With HSE06-D3(BJ)//r2SCAN+rVV10 with a CCSD(T) cluster correction, we obtain for the etch step (*NH)SiF(CH3)2 + HF(g) + H2O(g) → *NH2 + H2O(g) + SiF2(CH3)2(g) (HF breaking the last Si-N back bond, with H2O as the proton's relay) on (101) surface of α-cristobalite SiO2 with a single-silanol density of 4.9 nm⁻² (in-plane cell area of 1.63 nm²) (remark: r2SCAN+rVV10 missed its lab check on barriers; a higher saddle may lie on the way) an energy barrier from the adsorbed reactants to the transition state of 0.89 eV, a TS energy relative to isolated reactants of -0.30 eV, a reverse barrier height measured from the adsorbed product state of 1.10 eV and an overall activation barrier including desorption (largest uphill energy difference from any state to a later one) of 0.91 eV.

Calculations on a W-for-Hf substitution adjacent to interstitial O in monoclinic HfO2 (charge -1, spin 1/2, about C1 symmetry, nucleus: W with 8 O at 1.96 to 2.33 Å, part of the defect and with the most spin) with DFT-HSE06 (remark: transition-metal guests' couplings missed their lab check; the orbital term is left out, and may be large; the isotropic part lacks core polarization; in a test radical the isotropic part was over 25% off the all-electron value) yield an anisotropic ¹⁸³W hyperfine coupling constant b (A∥ = a + 2b) of 31.8 MHz.